Simulation summary

the reaction Ru(cymene)(tmm)* → Ru(tmm)* + cymene* on Ru(0001) precovered with 7.5 O per nm² (1.59 nm² cell, cymene: p-cymene, tmm: trimethylenemethane) was studied in harmonic transition-state theory on optB88-vdW//rev-vdW-DF2 (remark: the same calculation in rev-vdW-DF2 missed its lab check on clean surfaces' barriers; the path may rise further; any barrier to entering the layer is left out; only an estimate, as no saddle converged; may be too fast, as any rise to the separated fragments isn't counted), where its decadic logarithm of the reactive sticking coefficient at 300 °C in the absence of blocking by the layer equals -4.4.